aqueous-phase reaction of HF2⁻ with GeF3-GeH3 (Ge cluster model) that breaks the Ge-Ge bond, 3 further explicit waters, etchant at 1 mol/L, an alternative to the lowest path found, associative path
functional: ωB97M-V/SMD//B3LYP-D4
remark: this method missed its lab check; rough, as a constrained structure stands in for a saddle; ωB97M-V's barriers for Ge and SiGe are far above those from measured etch rates
Gibbs energy barrier at 25 °C (largest rise from the reactants or any minimum reached first): 140.4 kJ/mol

cleavage of the Si–Si bond in the Si cluster model SiH2(OH)-Si(OH)3 by aqueous OH⁻, 3 further explicit waters, etchant at 1 mol/L, associative path
functional: DLPNO-CCSD(T)/CBS//B3LYP-D4 plus ωB97M-V/SMD solvation
remark: this method missed its lab check
Gibbs energy barrier at 25 °C (largest rise from the reactants or any minimum reached first): 56.2 kJ/mol
log10 of the Eyring rate per bond in s⁻¹ (25 °C, 1 mol/L of etchant): 2.9

OH⁻ attack on a Si(CH3)(OH)2-NHSiH3 cluster representing SiCN with Si–N bond rupture in aqueous medium, 3 further explicit waters, etchant at 1 mol/L, associative path
functional: ωB97M-V/C-PCM//B3LYP-D4
remark: this method missed its lab check; ωB97M-V's Si-N barriers are far below those from measured etch rates
Gibbs energy barrier at 25 °C (largest rise from the reactants or any minimum reached first): 67.7 kJ/mol
log10 of the Eyring rate per bond in s⁻¹ (25 °C, 1 mol/L of etchant): 0.9

the aqueous cleavage of the Si-O bond of Si(CH2NH2)(OH)2-OSiH3 (a cluster model of a low-k film or a silane's monolayer) by F⁻, 3 further explicit waters, etchant at 1 mol/L, associative path
functional: LC-ωPBE-D3(BJ)/SMD//B3LYP-D4
remark: this method missed its lab check
Gibbs energy barrier at 25 °C (largest rise from the reactants or any minimum reached first): 48.8 kJ/mol
log10 of the Eyring rate per bond in s⁻¹ (25 °C, 1 mol/L of etchant): 4.2

peracetic acid-mediated oxidation of the Ge–H bond of Ge(SiH3)3-H (a molecular model of SiGe) in water, 3 further explicit waters, etchant at 1 mol/L, one-step oxidation
functional: r2SCAN-D4/SMD//B3LYP-D4
remark: this method missed its lab check; B3LYP-D4 and ωB97M-V disagree, so the saddle may be misplaced; ωB97M-V's barriers for Ge and SiGe are far above those from measured etch rates
Gibbs energy barrier at 25 °C (largest rise from the reactants or any minimum reached first): 65.3 kJ/mol
log10 of the Eyring rate per bond in s⁻¹ (25 °C, 1 mol/L of etchant): 1.3

attack by water, facilitated by aqueous H2PO4⁻, that cleaves the Si–N linkage of a Si(OH)3-NHSiH3 cluster representing silicon nitride, 3 further explicit waters, etchant at 1 mol/L, an alternative to the lowest path found, associative path
functional: ωB97M-V/C-PCM//B3LYP-D4
remark: this method missed its lab check; ωB97M-V's Si-N barriers are far below those from measured etch rates
Gibbs energy barrier at 25 °C (largest rise from the reactants or any minimum reached first): 74.9 kJ/mol

Ge-Si bond breaking by F⁻(aq) in SiGe modeled as a GeHF2-SiH3 cluster, 3 further explicit waters, etchant at 1 mol/L, an alternative to the lowest path found, associative path
functional: LC-ωPBE-D3(BJ)/SMD//B3LYP-D4
remark: this method missed its lab check; rough, as a constrained structure stands in for a saddle; ωB97M-V's barriers for Ge and SiGe are far above those from measured etch rates
Gibbs energy barrier at 25 °C (largest rise from the reactants or any minimum reached first): 168.0 kJ/mol

F⁻-induced Si–N bond scission in SiF3-NHSiH3 (a cluster representing silicon nitride) in water, 1 further explicit water, etchant at 1 mol/L, associative path
functional: PBE0-D3(BJ)/SMD//B3LYP-D4
remark: this method missed its lab check; another path, with a much lower barrier, may be taken instead; with so few waters the separated reactants lie too high, so the etchant seems too reactive; ωB97M-V's Si-N barriers are far below those from measured etch rates
Gibbs energy barrier at 25 °C (largest rise from the reactants or any minimum reached first): 66.6 kJ/mol
log10 of the Eyring rate per bond in s⁻¹ (25 °C, 1 mol/L of etchant): 1.1

OH⁻ attack on the germanium model cluster GeH2(GeH3)-H in water with cleavage of the Ge–H bond, 3 further explicit waters, etchant at 1 mol/L, an alternative to the lowest path found, direct path with no adduct
functional: ωB97M-V/C-PCM//B3LYP-D4
remark: this method missed its lab check; ωB97M-V's barriers for Ge and SiGe are far above those from measured etch rates
Gibbs energy barrier at 25 °C (largest rise from the reactants or any minimum reached first): 133.7 kJ/mol

Si–Ge bond cleavage in SiH2(GeH3)-GeH3 (SiGe cluster model) by HF with HCl in aqueous solution, 3 further explicit waters, etchant at 1 mol/L, its parts already together, direct path with no adduct
functional: ωB97M-V/C-PCM//B3LYP-D4
remark: this method missed its lab check; ωB97M-V's barriers for Ge and SiGe are far above those from measured etch rates
Gibbs energy barrier at 25 °C (largest rise from the reactants or any minimum reached first): 137.7 kJ/mol
log10 of the Eyring rate per bond in s⁻¹ (25 °C, 1 mol/L of preassociated etchant): -11.3

acid hydrolysis of the Si–C bond in the low-k organosilicate cluster model Si(OSiH3)3-CH3 by aqueous H3O⁺, 3 further explicit waters, etchant at 1 mol/L, direct path with no adduct
functional: DLPNO-CCSD(T)/CBS//B3LYP-D4 plus ωB97M-V/SMD solvation
remark: this method missed its lab check; probably too high, as the hydronium must stay beside the bond
Gibbs energy barrier at 25 °C (largest rise from the reactants or any minimum reached first): 210.0 kJ/mol
log10 of the Eyring rate per bond in s⁻¹ (25 °C, 1 mol/L of etchant): -24.0

aqueous oxidation of the Si-Si bond of Si(OH)-Si across the dimer of a nine-atom cage cut from Si(100) and capped with H (a cluster model of silicon) by HO2⁻, 3 further explicit waters, etchant at 1 mol/L, multistep oxidation
functional: ωB97M-V/SMD//B3LYP-D4
remark: this method missed its lab check
Gibbs energy barrier at 25 °C (largest rise from the reactants or any minimum reached first): 33.9 kJ/mol
log10 of the Eyring rate per bond in s⁻¹ (25 °C, 1 mol/L of etchant): 6.9

aqueous cleavage of the Si-N bond of Si(OSi(OH)3)(OH)2-NHSiH3 (a cluster model of nitride with silica on it) by OH⁻, 3 further explicit waters, etchant at 1 mol/L, associative path
functional: PBE0-D3(BJ)/SMD//B3LYP-D4
remark: this method missed its lab check; ωB97M-V's Si-N barriers are far below those from measured etch rates
Gibbs energy barrier at 25 °C (largest rise from the reactants or any minimum reached first): 59.9 kJ/mol
log10 of the Eyring rate per bond in s⁻¹ (25 °C, 1 mol/L of etchant): 2.3

acid hydrolysis of the Si–O bond in the low-k organosilicate cluster model Si(CH3)2(OH)-OSiH3 by aqueous H3O⁺, 3 further explicit waters, etchant at 1 mol/L, an alternative to the lowest path found, direct path with no adduct
functional: ωB97M-V/C-PCM//B3LYP-D4
remark: this method missed its lab check; probably too high, as the hydronium must stay beside the bond
Gibbs energy barrier at 25 °C (largest rise from the reactants or any minimum reached first): 98.6 kJ/mol

reaction in which aqueous F⁻ cleaves the Si-Br bond of SiH3-Br, 3 further explicit waters, etchant at 1 mol/L, associative path
functional: ωB97M-V/SMD//B3LYP-D4
remark: this method missed its lab check; rough, as its top isn't a saddle
Gibbs energy barrier at 25 °C (largest rise from the reactants or any minimum reached first): 30.7 kJ/mol
log10 of the Eyring rate per bond in s⁻¹ (25 °C, 1 mol/L of etchant): 7.4

Ge(SiH3)2(OH)-GeH3/F⁻ etch reaction (SiGe cluster model, Ge-Ge bond breaking, aqueous), 3 further explicit waters, etchant at 1 mol/L, direct path with no adduct
functional: ωB97M-V/C-PCM//B3LYP-D4
remark: this method missed its lab check; ωB97M-V's barriers for Ge and SiGe are far above those from measured etch rates
Gibbs energy barrier at 25 °C (largest rise from the reactants or any minimum reached first): 119.3 kJ/mol
log10 of the Eyring rate per bond in s⁻¹ (25 °C, 1 mol/L of etchant): -8.1

OH⁻-induced splitting of the Si–N bond of the water-solvated silicon nitride cluster Si(OH)3-NHSiF3, 3 further explicit waters, etchant at 1 mol/L, associative path
functional: LC-ωPBE-D3(BJ)/SMD//B3LYP-D4
remark: this method missed its lab check; a lower path may exist; ωB97M-V's Si-N barriers are far below those from measured etch rates
Gibbs energy barrier at 25 °C (largest rise from the reactants or any minimum reached first): 83.9 kJ/mol
log10 of the Eyring rate per bond in s⁻¹ (25 °C, 1 mol/L of etchant): -1.9

cleavage of the Si–C bond in Si(CH3)3-CH3, a molecular model of low-k organosilicate glass, by the HF2⁻ ion in water, 3 further explicit waters, etchant at 1 mol/L, an alternative to the lowest path found, direct path with no adduct
functional: LC-ωPBE-D3(BJ)/SMD//B3LYP-D4
remark: this method missed its lab check
Gibbs energy barrier at 25 °C (largest rise from the reactants or any minimum reached first): 209.9 kJ/mol

aqueous-phase Si–H bond breaking induced by HF2⁻ in the Si(GeH3)(SiH3)2–H cluster representing SiGe, 3 further explicit waters, etchant at 1 mol/L, an alternative to the lowest path found, associative path
functional: r2SCAN-D4/SMD//B3LYP-D4
remark: this method missed its lab check
Gibbs energy barrier at 25 °C (largest rise from the reactants or any minimum reached first): 89.2 kJ/mol

HF2⁻ attack on a Si(OH)3-N(CH3)2 cluster representing SiCN with Si–N bond rupture in aqueous medium, 3 further explicit waters, etchant at 1 mol/L, associative path
functional: r2SCAN-D4/SMD//B3LYP-D4
remark: this method missed its lab check; ωB97M-V's Si-N barriers are far below those from measured etch rates
Gibbs energy barrier at 25 °C (largest rise from the reactants or any minimum reached first): 28.2 kJ/mol
log10 of the Eyring rate per bond in s⁻¹ (25 °C, 1 mol/L of etchant): 7.9

reaction of HF with VO(OH)2–OVO(OH)2 (model compound for V2O5) that cleaves the V–O linkage in aqueous solution, 3 further explicit waters, etchant at 1 mol/L, a path on which the metal first binds the new group
functional: ωB97M-V/C-PCM//B3LYP-D4
remark: this method missed its lab check; the metal has fewer neighbors than in many solids, so may react far more easily than its film; the metal may hold too few waters; ωB97M-V's barriers on metals are below measured ones; forms with a further bridge, which can be much lower, were left out
Gibbs energy barrier at 25 °C (largest rise from the reactants or any minimum reached first): 73.7 kJ/mol
log10 of the Eyring rate per bond in s⁻¹ (25 °C, 1 mol/L of etchant): -0.1

aqueous cleavage of the In-O bond of In(OH)2(H2O)-OZn(OH)(H2O)2 (a cluster model of an oxide of In, Ga, Zn or Sn, such as IGZO or ITO) by HF2⁻, 3 further explicit waters, etchant at 1 mol/L, a path on which the metal first binds the new group
functional: r2SCAN-D4/SMD//B3LYP-D4
remark: this method missed its lab check; the metal has fewer neighbors than in many solids, so may react far more easily than its film; the metal may hold too few waters; ωB97M-V's barriers on metals are below measured ones; forms with a further bridge, which can be much lower, were left out
Gibbs energy barrier at 25 °C (largest rise from the reactants or any minimum reached first): 32.5 kJ/mol
log10 of the Eyring rate per bond in s⁻¹ (25 °C, 1 mol/L of etchant): 7.1

aqueous cleavage of the Si-O bond of Si(OSi(OH)3)2(OH)-OSi(OH)3 (a cluster model of SiO2) by OH⁻, 3 further explicit waters, etchant at 1 mol/L, an alternative to the lowest path found, associative path
functional: r2SCAN-D4/SMD//B3LYP-D4
remark: this method missed its lab check
Gibbs energy barrier at 25 °C (largest rise from the reactants or any minimum reached first): 72.2 kJ/mol

the aqueous cleavage of the Al-O bond of [Al(OH)3-OSi(OH)3]⁻ (a cluster model of a silicate of Al) by H2O2 (keeping its O-O bond), 3 further explicit waters, etchant at 1 mol/L, an alternative to the lowest path found, a path on which the metal first binds the new group
functional: PBE0-D3(BJ)/SMD//B3LYP-D4
remark: this method missed its lab check; the metal has fewer neighbors than in many solids, so may react far more easily than its film; the metal may hold too few waters; ωB97M-V's barriers on metals are below measured ones; forms with a further bridge, which can be much lower, were left out
Gibbs energy barrier at 25 °C (largest rise from the reactants or any minimum reached first): 81.9 kJ/mol